Simulation summary

crystal & symmetry & method & result \\
\hline
Sc$_{2}$Ir$_{5}$Sn & Pbam, No. 55 & DFT-r2SCAN & Sn 5p PDOS per atom integrated over occupied states 2.9; occupied Sn 5p band center relative to the Fermi level -4.09 eV \\
AuAlS2 & Pccm & r2SCAN+rVV10 & hole DOS effective mass 0.65 mₑ; effective density of states at the valence band edge at 300 K 1.3e+19 per cm³; energy separation ΔE to the next valence band 2.10 eV \\
HfPd4Zn2Sn & P4/mmm & DFT-r2SCAN & zz component of the Hf electric-field-gradient tensor in its principal axis system 2.19 ×10²¹ V/m²; η of the EFG at Hf 0.00; magnitude of e²qQ/h at the Hf site 179 MHz; highest Hf NQR frequency 38.3 MHz; zz component of the Pd electric-field-gradient tensor in its principal axis system 5.24 ×10²¹ V/m²; η of the EFG at Pd 0.00 \\
RuIr2Cu & P4/mmm & DFT-r2SCAN & formation enthalpy 0.04 eV atom⁻¹ \\
C$_{16}$H$_{12}$N$_{6}$O$_{6}$ & P2$_{1}$/c, No. 14 & r2SCAN+rVV10 shifted to the HSE06 gap & static refractive index n(0) 1.89; electronic contribution to the dielectric constant 3.57; n(589 nm) 2.01; long-wavelength birefringence 0.281; refractive-index anisotropy at 589 nm 0.325; E$_{onset}$ (direct absorption, α = 1/μm) 2.33 eV \\
Ir$_{3}$InB$_{2}$ & Pmma, No. 51 & DFT-r2SCAN & electronic density of states at the Fermi level N(E$_{F}$) 0.29 per eV per atom \\
Ba$_{2}$AgGaS$_{4}$ & P2$_{1}$/c, No. 14 & r2SCAN+rVV10 & B/G ratio 2.41; longitudinal elastic wave velocity (v$_{l}$) 4.06 km s⁻¹; speed of sound (transverse waves) 2.10 km s⁻¹; average sound speed v$_{avg}$ 2.35 km s⁻¹; Debye temp. 238 K; minimum lattice thermal conductivity κ$_{min}$ 0.53 W m⁻¹ K⁻¹ \\
C6H4CdN2O4S3 & P212121 & r2SCAN+rVV10 & distance to the convex hull 262 meV per atom; cohesive energy 4.73 eV atom⁻¹; theoretical density 2.59 g/cm^3 \\
Ba$_{2}$Au$_{6}$GaSi$_{2}$ & R$\bar{3}$m, No. 166 & DFT-r2SCAN & shortest Au–Si distance 2.37 Å; nearest-neighbour Si–Si distance 2.37 Å; shortest Au–Ga distance 2.57 Å; shortest Ba–Si distance 3.45 Å \\
Ho2OsGe2 & C2/m & DFT-r2SCAN & shortest Os–Ge distance 2.45 Å; shortest Ho–Ge distance 2.88 Å \\
Cu$_{2}$CrSiS$_{4}$ & I$\bar{4}$2m, No. 121 & DFT-r2SCAN & B/G ratio 2.66; longitudinal elastic wave velocity (v$_{l}$) 5.71 km s⁻¹; speed of sound (transverse waves) 2.86 km s⁻¹; average sound speed v$_{avg}$ 3.21 km s⁻¹; Debye temp. 363 K; minimum lattice thermal conductivity κ$_{min}$ 0.92 W m⁻¹ K⁻¹ \\
ordered Mg$_{0.4}$Cd$_{0.2}$Zn$_{0.4}$S & I$\bar{4}$m2, No. 119 & DFT-r2SCAN & mean Bader charge on magnesium atoms 1.67 e; mean Bader charge on cadmium atoms 0.94 e; mean Bader charge on zinc atoms 0.97 e; mean Bader charge on sulfur atoms -1.24 e \\
MgSn3 & Pm-3m & DFT-r2SCAN & theoretical E$_{g}$ 0.00 eV \\
CaCo$_{3}$Ga$_{2}$ & P6/mmm, No. 191 & DFT-r2SCAN & C$_{abs}$/V of a small sphere in water (400–700 nm) 18 μm²/μm³; C$_{abs}$/V of a small sphere in water (700–1350 nm) 5.7 μm²/μm³ \\
Rb4PtO2 & R-3m & r2SCAN+rVV10 & cell volume per atom 23.9 Å3/atom \\
CaCuScS$_{3}$ & Pnma, No. 62 & DFT-r2SCAN & cell volume per atom 19.0 Å3/atom \\
CuInZrSe$_{3}$ & Cmcm, No. 63 & DFT-r2SCAN & effective mass of electrons 0.64 mₑ \\
GeTa$_{3}$S$_{6}$ & P6$_{3}$/mcm, No. 193 & DFT-r2SCAN & electronic density of states at the Fermi level N(E$_{F}$) 0.25 per eV per atom \\
Hf$_{3}$MoMn$_{8}$ & P1, No. 1 & DFT-r2SCAN & incompressibility 91 GPa \\
Ti$_{3}$Pd$_{4}$P$_{4}$ & Pm, No. 6 & DFT-r2SCAN & shortest Pd–P distance 2.34 Å; shortest Ti–P distance 2.46 Å \\
La$_{6}$Sn$_{2}$ON & Fm$\bar{3}$m, No. 225 & r2SCAN+rVV10 & G 42.3 GPa; E-modulus 107 GPa; Poisson's ratio (μ) 0.27; theoretical density 7.05 g/cm^3; bulk modulus −V(∂P/∂V) 77.0 GPa; universal elastic anisotropy index 0.10 \\
Y$_{4}$Cu$_{3}$Zn & Pmmm, No. 47 & DFT-r2SCAN & Y 4d PDOS per atom integrated over occupied states 2.3; occupied Y 4d band center relative to the Fermi level -1.94 eV; Cu 3d PDOS per atom integrated over occupied states 9.7; occupied Cu 3d band center relative to the Fermi level -3.14 eV; Zn 3d PDOS per atom integrated over occupied states 9.9; occupied Zn 3d band center relative to the Fermi level -7.31 eV \\
La$_{3}$RuC$_{3}$ & Cmcm, No. 63 & DFT-r2SCAN & mean Bader charge on lanthanum atoms 1.50 e; mean Bader charge on ruthenium atoms 0.05 e; mean Bader charge on carbon atoms -1.51 e \\
YFeCuSi$_{2}$ & I$\bar{4}$m2, No. 119 & DFT-r2SCAN & cell volume per atom 15.6 Å3/atom \\